First-principles data

Task: estimate the r2SCAN result for Zr2CoGe2 in C2/m.
Answer: largest local moment 1.08 Bohr magnetons, net magnetization 0.00 T, magnitude of the spin polarization at the Fermi level 0.00 % and ferromagnetic stabilization energy relative to the lowest competing magnetic order -17 meV per magnetic atom

Task: estimate the r2SCAN+rVV10 result for FeReZr in Amm2.
Answer: largest local moment 2.66 Bohr magnetons, net magnetization 0.00 T, magnitude of the spin polarization at the Fermi level 0.00 % and ferromagnetic stabilization energy relative to the lowest competing magnetic order -38 meV per magnetic atom

Q: What does r2SCAN give for Mn2NiPtSb2 in R3m?
A: The largest local moment is 4.00 Bohr magnetons, the net magnetization is 0.86 T, the magnitude of the spin polarization at the Fermi level is 44 % and the ferromagnetic stabilization energy relative to the lowest competing magnetic order is 129 meV per magnetic atom.

Q: What does r2SCAN give for MgNiO₂ in P4/mmm?
A: The largest local moment is 1.56 Bohr magnetons, the net magnetization is 0.00 T and the ferromagnetic stabilization energy relative to the lowest competing magnetic order is -197 meV per magnetic atom.

Task: estimate the r2SCAN+U result for O₂₈RhSi₈Ti₇ in C2 (remark: the magnetic order is undecided).
Answer: largest local moment 0.73 Bohr magnetons, net magnetization 0.02 T and ferromagnetic stabilization energy relative to the lowest competing magnetic order -7 meV per magnetic atom

Q: What does r2SCAN give for CGa₂Ti₆ in P4/mmm?
A: The largest local moment is 0.71 Bohr magnetons, the net magnetization is 0.00 T, the magnitude of the spin polarization at the Fermi level is 0.00 % and the ferromagnetic stabilization energy relative to the lowest competing magnetic order is -25 meV per magnetic atom.

Task: estimate the r2SCAN+rVV10 result for EuNi₂Sb₂ in I4/mmm.
Answer: largest local moment 6.83 Bohr magnetons, net magnetization 0.00 T, magnitude of the spin polarization at the Fermi level 0.00 % and ferromagnetic stabilization energy relative to the lowest competing magnetic order -7 meV per magnetic atom

Task: estimate the r2SCAN result for MoO₃Y in Pnma.
Answer: largest local moment 1.50 Bohr magnetons, net magnetization 0.00 T and ferromagnetic stabilization energy relative to the lowest competing magnetic order -156 meV per magnetic atom

Q: What does r2SCAN give for Ag₈F₂₈MnSc₃Zn₄ in Pm (remark: the magnetic order is undecided)?
A: The largest local moment is 3.26 Bohr magnetons, the net magnetization is 0.08 T and the ferromagnetic stabilization energy relative to the lowest competing magnetic order is 0.0 meV per magnetic atom.

Task: estimate the r2SCAN result for BaBi₃Fe₃O₁₂Ti in P1 (remark: the magnetic order is undecided).
Answer: largest local moment 3.66 Bohr magnetons, net magnetization 0.22 T and ferromagnetic stabilization energy relative to the lowest competing magnetic order -153 meV per magnetic atom

Task: estimate the r2SCAN result for CrP (chromium phosphide) in Pnma.
Answer: largest local moment 2.33 Bohr magnetons, net magnetization 0.00 T, magnitude of the spin polarization at the Fermi level 0.00 % and ferromagnetic stabilization energy relative to the lowest competing magnetic order -72.8 meV per magnetic atom

Q: What does HSE06 give for Ni₁₆O₃₂RuTi₇ in P-43m (remark: the magnetic order is undecided)?
A: The largest local moment is 1.71 Bohr magnetons, the net magnetization is 0.16 T and the ferromagnetic stabilization energy relative to the lowest competing magnetic order is -5 meV per magnetic atom.

Task: estimate the r2SCAN result for Mo11CoSi24 in P1.
Answer: largest local moment 0.83 Bohr magnetons, net magnetization 0.00 T and ferromagnetic stabilization energy relative to the lowest competing magnetic order -4 meV per magnetic atom

Task: estimate the r2SCAN result for TlV4O10 in C2/m (remark: the magnetic order is undecided).
Answer: largest local moment 0.30 Bohr magnetons and ferromagnetic stabilization energy relative to the lowest competing magnetic order -2 meV per magnetic atom

Task: estimate the r2SCAN+rVV10 result for Ru11IrO48 in C2 (remark: the magnetic order is undecided).
Answer: largest local moment 0.24 Bohr magnetons, net magnetization 0.01 T and ferromagnetic stabilization energy relative to the lowest competing magnetic order 0.0 meV per magnetic atom

Task: estimate the r2SCAN+U+rVV10 result for WMo7Br16Cl8 in Cm.
Answer: largest local moment 2.12 Bohr magnetons, net magnetization 0.00 T and ferromagnetic stabilization energy relative to the lowest competing magnetic order -140 meV per magnetic atom